First-principles data

With HSE06+SOC, we obtain for holes in Ca2Mg2GeSi (P4mm) a maximum S²σ/τ at 300 K of 23 ×10¹⁰ W/(m K² s), a maximum S²σ/τ at 600 K of 47 ×10¹⁰ W/(m K² s) and a maximum S²σ/τ at 900 K of 65 ×10¹⁰ W/(m K² s).
Calculations on electron carriers in SrIn2P2 (P6_3/mmc) with r²SCAN+SOC (remark: The undoped crystal's own electrons and holes change the coefficient by 10 μV/K or more up to 10¹⁸ per cm³ at 900 K, and the second set's often at heavier doping and lower temperature too. Those values hang on the gap, and on giving electrons and holes the same relaxation time. r2SCAN usually makes a gap too narrow. HSE06 gives these bands a gap of 1.03 eV) yield a maximum S²σ/τ at 300 K of 27 ×10¹⁰ W/(m K² s), a maximum S²σ/τ at 600 K of 66 ×10¹⁰ W/(m K² s) and a maximum S²σ/τ at 900 K of 100 ×10¹⁰ W/(m K² s).
With HSE06+SOC, we obtain for holes in BaAgScF6 (P-31c) (remark: The holes are so heavy that they may hop rather than move in bands, which the calculation assumes) a maximum S²σ/τ at 300 K of 1.1 ×10¹⁰ W/(m K² s), a maximum S²σ/τ at 600 K of 0.75 ×10¹⁰ W/(m K² s) and a maximum S²σ/τ at 900 K of 0.54 ×10¹⁰ W/(m K² s).
Calculations on holes in Ba2TiS4 (P21/m) with HSE06+SOC yield a maximum S²σ/τ at 300 K of 14 ×10¹⁰ W/(m K² s), a maximum S²σ/τ at 600 K of 23 ×10¹⁰ W/(m K² s) and a maximum S²σ/τ at 900 K of 26 ×10¹⁰ W/(m K² s).
With HSE06+SOC, we obtain for holes in Zn2Si2AsP3 (C2) a maximum S²σ/τ at 300 K of 14 ×10¹⁰ W/(m K² s), a maximum S²σ/τ at 600 K of 46 ×10¹⁰ W/(m K² s) and a maximum S²σ/τ at 900 K of 82 ×10¹⁰ W/(m K² s).
Calculations on holes in AgC2O2 (P2_1/c) with r²SCAN+SOC yield a maximum S²σ/τ at 300 K of 12 ×10¹⁰ W/(m K² s), a maximum S²σ/τ at 600 K of 18 ×10¹⁰ W/(m K² s) and a maximum S²σ/τ at 900 K of 21 ×10¹⁰ W/(m K² s).
With HSE06+SOC, we obtain for electron carriers in BaSrMgBi2 (Cmc2_1) a maximum S²σ/τ at 300 K of 3.4 ×10¹⁰ W/(m K² s), a maximum S²σ/τ at 600 K of 9.9 ×10¹⁰ W/(m K² s) and a maximum S²σ/τ at 900 K of 17 ×10¹⁰ W/(m K² s).
With HSE06+SOC, we obtain for electron carriers in BaMg(SeO4)2 (R-3) a maximum S²σ/τ at 300 K of 3.0 ×10¹⁰ W/(m K² s), a maximum S²σ/τ at 600 K of 8.1 ×10¹⁰ W/(m K² s) and a maximum S²σ/τ at 900 K of 14 ×10¹⁰ W/(m K² s).
With HSE06+SOC, we obtain for holes in AgAsO3 (R-3) a maximum S²σ/τ at 300 K of 35 ×10¹⁰ W/(m K² s), a maximum S²σ/τ at 600 K of 61 ×10¹⁰ W/(m K² s) and a maximum S²σ/τ at 900 K of 67 ×10¹⁰ W/(m K² s).
Calculations on holes in Ca2MgAl2Si3O12 (P1) with r²SCAN+SOC (remark: The holes are so heavy that they may hop rather than move in bands, which the calculation assumes) yield a maximum S²σ/τ at 300 K of 9.1 ×10¹⁰ W/(m K² s), a maximum S²σ/τ at 600 K of 9.4 ×10¹⁰ W/(m K² s) and a maximum S²σ/τ at 900 K of 9.6 ×10¹⁰ W/(m K² s).
With r²SCAN+SOC, we obtain for holes in PbUO4 (Pbcm) a maximum S²σ/τ at 300 K of 4.1 ×10¹⁰ W/(m K² s), a maximum S²σ/τ at 600 K of 10 ×10¹⁰ W/(m K² s) and a maximum S²σ/τ at 900 K of 16 ×10¹⁰ W/(m K² s).
With r²SCAN+SOC, we obtain for holes in SnSO4 (P-1) a maximum S²σ/τ at 300 K of 4.9 ×10¹⁰ W/(m K² s), a maximum S²σ/τ at 600 K of 12 ×10¹⁰ W/(m K² s) and a maximum S²σ/τ at 900 K of 20 ×10¹⁰ W/(m K² s).